Calculated properties

- ordered Mg0.25Hg0.75Te (space group P-43m, cubic): PET-OMAD-S (machine-learned potential) shear modulus (Hill average) 8.08 GPa, Young's modulus (Hill average) 22.58 GPa, elastic constant C11 41.49 GPa, elastic constant C12 33.72 GPa, elastic constant C44 13.15 GPa, Poisson's ratio (Hill average) 0.396
- ordered LaMn2Al0.5Ga1.5C (space group I4mm, tetragonal): MACE-MPA-0 (machine-learned potential) shear modulus (Hill average) 69.42 GPa, Young's modulus (Hill average) 169.5 GPa, highest zone-centre vibration of the computed cell 514.0 cm⁻¹, energy of mixing from LaMn2Al2C and LaMn2Ga2C in the P4/mmm structure -0.733 meV/atom, Poisson's ratio (Hill average) 0.221, longitudinal speed of sound in a polycrystal 5.324 km/s
- TiNi6P4 (space group P-6m2, hexagonal): SevenNet-l3i5 (machine-learned potential) shear modulus (Hill average) 47.72 GPa, Young's modulus (Hill average) 132.8 GPa, elastic constant C11 278.6 GPa, elastic constant C12 176.1 GPa, elastic constant C13 172.6 GPa, elastic constant C33 248.7 GPa
- SnPbAuCl7 (space group P1, triclinic): PET-MAD-S 1.6 (machine-learned potential) shear modulus (Hill average) 7.84 GPa, Young's modulus (Hill average) 19.67 GPa, Poisson's ratio (Hill average) 0.255, longitudinal speed of sound in a polycrystal 2.286 km/s, transverse speed of sound in a polycrystal 1.310 km/s, elastic Debye temperature 142.6 K
- La2Ge2S3OCl2 (space group Pm): MACE-MPA-0 (machine-learned potential) shear modulus (Hill average) 11.09 GPa, Young's modulus (Hill average) 28.42 GPa, Poisson's ratio (Hill average) 0.281, longitudinal speed of sound in a polycrystal 3.326 km/s, transverse speed of sound in a polycrystal 1.834 km/s, elastic Debye temperature 194.7 K
- MgLi2SiSe4 (space group Pmn21, orthorhombic): PET-MAD-S 1.6 (machine-learned potential) shear modulus (Hill average) 14.31 GPa, Young's modulus (Hill average) 37.80 GPa, Poisson's ratio (Hill average) 0.321, longitudinal speed of sound in a polycrystal 4.018 km/s, transverse speed of sound in a polycrystal 2.064 km/s, elastic Debye temperature 239.9 K
- ordered NaSn0.5Ge0.5I3 (space group R3, rhombohedral): PET-MAD-S 1.6 (machine-learned potential) shear modulus (Hill average) 4.84 GPa, Young's modulus (Hill average) 11.47 GPa, elastic constant C11 13.05 GPa, elastic constant C12 4.02 GPa, elastic constant C13 2.96 GPa, elastic constant C33 9.41 GPa
- TaCu2Al (space group P4/mmm, tetragonal): PET-OMat-S (machine-learned potential) shear modulus (Hill average) 64.44 GPa, Young's modulus (Hill average) 169.3 GPa, elastic constant C11 204.2 GPa, elastic constant C12 121.8 GPa, elastic constant C13 134.0 GPa, elastic constant C33 175.8 GPa
- Ta2PtAl3 (space group P63/mmc): SevenNet-l3i5 (machine-learned potential) shear modulus (Hill average) 52.56 GPa, Young's modulus (Hill average) 144.2 GPa, elastic constant C11 249.6 GPa, elastic constant C12 145.0 GPa, elastic constant C13 148.4 GPa, elastic constant C33 306.9 GPa
- Cs2AsBr5 (space group I4mm): PET-OMat-S (machine-learned potential) shear modulus (Hill average) 4.10 GPa, Young's modulus (Hill average) 10.39 GPa, elastic constant C11 12.30 GPa, elastic constant C12 4.30 GPa, elastic constant C13 5.28 GPa, elastic constant C33 13.02 GPa
- ZrSnC2 (space group P3m1, trigonal): PBEsol shear modulus (Hill average) 54.11 GPa, Young's modulus (Hill average) 143.4 GPa, elastic constant C11 246.0 GPa, elastic constant C12 114.3 GPa, elastic constant C13 95.93 GPa
- CuSn4 (space group Ccce): PET-MAD-S 1.6 (machine-learned potential) (remark: doubtful) shear modulus (Hill average) 17.96 GPa, Young's modulus (Hill average) 48.81 GPa, highest zone-centre vibration of the computed cell 177.8 cm⁻¹, Poisson's ratio (Hill average) 0.359, longitudinal speed of sound in a polycrystal 3.372 km/s, transverse speed of sound in a polycrystal 1.583 km/s
- ordered Hf1.5Zr0.5NS (space group P3m1, trigonal): MACE-MPA-0 (machine-learned potential) shear modulus (Hill average) 86.69 GPa, Young's modulus (Hill average) 220.9 GPa, elastic constant C11 280.8 GPa, elastic constant C12 106.8 GPa, elastic constant C13 105.8 GPa, elastic constant C33 270.6 GPa
- BeCd3Se2Te2 (space group Cmm2): PET-OMAD-S (machine-learned potential) shear modulus (Hill average) 17.30 GPa, Young's modulus (Hill average) 46.47 GPa, Poisson's ratio (Hill average) 0.343, longitudinal speed of sound in a polycrystal 3.570 km/s, transverse speed of sound in a polycrystal 1.745 km/s, elastic Debye temperature 192.8 K
- RbYSSe (space group R3m, rhombohedral): PET-OMAD-S+D3(BJ) (machine-learned potential) shear modulus (Hill average) 28.62 GPa, Young's modulus (Hill average) 71.26 GPa, elastic constant C11 85.83 GPa, elastic constant C12 23.43 GPa, elastic constant C13 29.89 GPa, elastic constant C33 81.25 GPa
- Sr2MgPbTe4 (space group P2/m, monoclinic): PET-OMAD-S (machine-learned potential) shear modulus (Hill average) 21.10 GPa, Young's modulus (Hill average) 53.16 GPa, Poisson's ratio (Hill average) 0.260, longitudinal speed of sound in a polycrystal 3.354 km/s, transverse speed of sound in a polycrystal 1.911 km/s, elastic Debye temperature 197.3 K